cubic aluminum nitride (F4̄3m, #216) (carriers: holes) was studied in full matrix elements in PBEsol, on HSE06's bands, where its μ_h from full matrix elements equals 26 cm2/V·s.
Within full matrix elements in PBEsol, on HSE06's bands, CoLiS₂ (P3̄m1, #164) (carriers: holes) is found to have a μ_h from full matrix elements of 280 cm2/V·s.
Within full matrix elements in PBEsol, on HSE06's bands, BeNNa (P6̄m2, #187) (carriers: holes) is found to have a μ_h from full matrix elements of 17 cm2/V·s.